Calculated properties

Ru substituting for Rh at the Σ5 (310)[001] symmetric tilt grain boundary in RhAl with the CsCl structure, solute swapped for a Rh atom 2.1 Å from the plane of the boundary, one per 0.84 nm² of boundary area
functional: r2SCAN
remark: not checked against measurements
solute segregation energy, referenced to a substitutional site in bulk RhAl (negative values favour segregation): 0.37 eV